First-principles data

Task: estimate the DFT-r2SCAN result for a neutral In-on-As antisite in InAlAsSb (P3m1) (36-atom cell).
Answer: mean outward displacement of first-shell atoms from the defect site 0.129 angstrom and greatest distance moved by any host atom 0.272 angstrom

Q: What does DFT-r2SCAN give for a neutral V-on-Nb antisite (site 3 of 3) in Nb3V2C2N3 (P3m1) (40-atom cell)?
A: The mean outward displacement of first-shell atoms from the defect site is -0.045 angstrom and the greatest distance moved by any host atom is 0.053 angstrom.

Task: estimate the DFT-r2SCAN result for a neutral Y monovacancy (site 1 of 2) in ScYN₂ (P-3m1, trigonal) (simulation box of 48 atoms).
Answer: mean outward displacement of first-shell atoms from the defect site 0.150 angstrom and greatest distance moved by any host atom 0.150 angstrom

Q: What does DFT-r2SCAN give for a neutral Sn vacancy (8-fold site) in Hf5Sn4 (P63/mcm) (36-atom cell)?
A: The mean outward displacement of first-shell atoms from the defect site is -0.098 angstrom and the greatest distance moved by any host atom is 0.112 angstrom.

Q: What does r2SCAN+rVV10 give for a neutral S monovacancy (site 2 of 3) in W₃NbS₃Se₅ (Pm, monoclinic) (simulation box of 24 atoms)?
A: The mean outward displacement of first-shell atoms from the defect site is -0.032 angstrom and the greatest distance moved by any host atom is 0.090 angstrom.

Q: What does DFT-r2SCAN give for a neutral Pd vacancy (site 2 of 5) in ZrPd14In (P4/mmm) (32-atom cell)?
A: The mean outward displacement of first-shell atoms from the defect site is -0.020 angstrom and the greatest distance moved by any host atom is 0.041 angstrom.

Task: estimate the DFT-r2SCAN result for a neutral Al vacancy (next to 8 Ag and 4 Al) in Ag2Al5 (I4/mmm) (35-atom cell).
Answer: mean outward displacement of first-shell atoms from the defect site -0.023 angstrom and greatest distance moved by any host atom 0.066 angstrom

Q: What does DFT-r2SCAN give for a neutral Si-on-Mo antisite (site 2 of 4) in W2Mo4C5Si (P3m1) (48-atom cell)?
A: The mean outward displacement of first-shell atoms from the defect site is 0.021 angstrom and the greatest distance moved by any host atom is 0.067 angstrom.

Q: What does DFT-r2SCAN give for a neutral O monovacancy (next to 1 Mg and 2 Ti) in Ti₂Mg₂SrO₇ (Imm2, orthorhombic) (simulation box of 24 atoms)?
A: The mean outward displacement of first-shell atoms from the defect site is 0.158 angstrom and the greatest distance moved by any host atom is 0.344 angstrom.

Task: estimate the DFT-r2SCAN result for a neutral Y monovacancy in Ga₃Cu₄AgY₂ (P-4m2, tetragonal) (simulation box of 30 atoms).
Answer: mean outward displacement of first-shell atoms from the defect site -0.002 angstrom and greatest distance moved by any host atom 0.083 angstrom

Q: What does DFT-r2SCAN give for a neutral Zr monovacancy in Zr₂Hf₂C₃ (P-1, triclinic) (simulation box of 28 atoms)?
A: The mean outward displacement of first-shell atoms from the defect site is 0.127 angstrom and the greatest distance moved by any host atom is 0.159 angstrom.

Q: What does r2SCAN+D3(BJ) give for a neutral S monovacancy (site 3 of 6) in Sn₄HfS₆Se₄ (P3m1, trigonal) (simulation box of 45 atoms)?
A: The mean outward displacement of first-shell atoms from the defect site is 0.088 angstrom and the greatest distance moved by any host atom is 0.592 angstrom.

Task: estimate the DFT-r2SCAN result for a neutral Ti monovacancy (site 1 of 2) in Ti₂ZrGeO₈ (Cmm2, orthorhombic) (simulation box of 48 atoms).
Answer: mean outward displacement of first-shell atoms from the defect site 0.148 angstrom and greatest distance moved by any host atom 0.188 angstrom

Q: What does DFT-r2SCAN give for neutral Sc on the Sn site (site 1 of 2) in Sn₃Pt₁₂Sc (P4/mmm, tetragonal) (simulation box of 32 atoms)?
A: The mean outward displacement of first-shell atoms from the defect site is -0.020 angstrom and the greatest distance moved by any host atom is 0.037 angstrom.

Q: What does DFT-r2SCAN give for a neutral C monovacancy (next to 3 Mo and 3 Ta) in MoTa₃C₂ (P3m1, trigonal) (simulation box of 24 atoms)?
A: The mean outward displacement of first-shell atoms from the defect site is 0.020 angstrom and the greatest distance moved by any host atom is 0.055 angstrom.

Q: What does DFT-r2SCAN give for a neutral P-on-As antisite (site 2 of 7) in In8PAs7 (Pm) (32-atom cell)?
A: The mean outward displacement of first-shell atoms from the defect site is -0.053 angstrom and the greatest distance moved by any host atom is 0.062 angstrom.

Task: estimate the DFT-HSE06 result for a neutral S monovacancy (site 5 of 5) in cadmium sulfide (CdS) (R3m, rhombohedral) (simulation box of 40 atoms).
Answer: mean outward displacement of first-shell atoms from the defect site -0.296 angstrom and greatest distance moved by any host atom 0.627 angstrom

Task: estimate the DFT-r2SCAN result for neutral Si on the Ru site (12-fold site) in Ru₇Zr₄Si₆ (Im-3m, cubic) (simulation box of 34 atoms).
Answer: mean outward displacement of first-shell atoms from the defect site 0.009 angstrom and greatest distance moved by any host atom 0.133 angstrom

Task: estimate the DFT-r2SCAN result for neutral Sb on the Rh site in RhIrLaSb₂ (P4/nmm, tetragonal) (simulation box of 30 atoms).
Answer: mean outward displacement of first-shell atoms from the defect site 0.279 angstrom and greatest distance moved by any host atom 0.513 angstrom

Q: What does DFT-r2SCAN give for a neutral Pd vacancy (site 3 of 4) in Hf2MnPd9 (P4/mmm) (24-atom cell)?
A: The mean outward displacement of first-shell atoms from the defect site is -0.034 angstrom and the greatest distance moved by any host atom is 0.059 angstrom.

Q: What does DFT-r2SCAN give for a neutral C monovacancy (site 2 of 4) in MoNb₆TaC₄ (P3m1, trigonal) (simulation box of 48 atoms)?
A: The mean outward displacement of first-shell atoms from the defect site is 0.024 angstrom and the greatest distance moved by any host atom is 0.030 angstrom.

Q: What does DFT-PBEsol give for neutral Zr on the Pt site (5-fold site) in Pt₂ZrSi₂ (P4/nmm, tetragonal) (simulation box of 40 atoms)?
A: The mean outward displacement of first-shell atoms from the defect site is 0.216 angstrom and the greatest distance moved by any host atom is 0.933 angstrom.

Task: estimate the DFT-r2SCAN result for a neutral Pt monovacancy in Al₄Ni₃Pt (I4/mmm, tetragonal) (simulation box of 32 atoms).
Answer: mean outward displacement of first-shell atoms from the defect site -0.135 angstrom and greatest distance moved by any host atom 0.137 angstrom

Task: estimate the DFT-r2SCAN result for a neutral Au monovacancy in AgAu₂Pd₅ (Pbam, orthorhombic) (simulation box of 32 atoms).
Answer: mean outward displacement of first-shell atoms from the defect site -0.047 angstrom and greatest distance moved by any host atom 0.127 angstrom

Task: estimate the DFT-r2SCAN result for a neutral Ge monovacancy (site 3 of 3) in RhIr₃La₂Ge₄ (P-4m2, tetragonal) (simulation box of 30 atoms).
Answer: mean outward displacement of first-shell atoms from the defect site 0.024 angstrom and greatest distance moved by any host atom 0.241 angstrom

Task: estimate the DFT-PBEsol result for a neutral K vacancy (19-fold site) in KGa3 (F222) (24-atom cell).
Answer: mean outward displacement of first-shell atoms from the defect site -0.071 angstrom and greatest distance moved by any host atom 0.676 angstrom

Task: estimate the DFT-r2SCAN result for a neutral Fe monovacancy (site 5 of 5) in AlFe₁₄Si (P4/mmm, tetragonal) (simulation box of 32 atoms).
Answer: mean outward displacement of first-shell atoms from the defect site -0.036 angstrom and greatest distance moved by any host atom 0.161 angstrom

Task: estimate the DFT-r2SCAN result for neutral Pt on the Si site (next to 3 Ir, 1 Pt and 5 Zr) in PtIrZr₂Si₂ (Pmn2₁, orthorhombic) (simulation box of 24 atoms) (remark: doubtful: the result may have an error that comes from the set-up or the analysis).
Answer: mean outward displacement of first-shell atoms from the defect site 0.044 angstrom

Q: What does DFT-r2SCAN give for neutral La on the Mg site in AlGa₂LaMg (I-4m2, tetragonal) (simulation box of 25 atoms)?
A: The mean outward displacement of first-shell atoms from the defect site is 0.184 angstrom and the greatest distance moved by any host atom is 0.185 angstrom.

Task: estimate the DFT-r2SCAN result for neutral Al on the Zr site in Al₈NiZr₂ (P4/mmm, tetragonal) (simulation box of 33 atoms).
Answer: mean outward displacement of first-shell atoms from the defect site -0.059 angstrom and greatest distance moved by any host atom 0.087 angstrom

Task: estimate the DFT-r2SCAN result for a neutral Fe monovacancy (site 2 of 4) in GaFe₈Hf₃ (Cm, monoclinic) (simulation box of 36 atoms).
Answer: mean outward displacement of first-shell atoms from the defect site -0.051 angstrom and greatest distance moved by any host atom 0.071 angstrom

Q: What does DFT-PBEsol give for neutral Fe on the vanadium site in Pt₆FeV₂ (P-62m, hexagonal) (simulation box of 27 atoms) (remark: not the ground state)?
A: The mean outward displacement of first-shell atoms from the defect site is 0.006 angstrom and the greatest distance moved by any host atom is 0.021 angstrom.